{"compound": "one Ir atom filling a monovacancy 4.1 Å beneath the Cu(111) surface", "method": "rev-vdW-DF2", "remark": "this method missed its lab check on pure metals", "substitutional energy of Ir at the Cu site (μ_Ir and μ_Cu from the pure solids) [eV]": 0.23}
{"compound": "gaseous PMe2(NHMe)⁺", "system": "doublet, cation of: dimethyl(methylamino)phosphine", "method": "ωB97X-D3(BJ)", "zero-point energy correction [eV]": 3.579}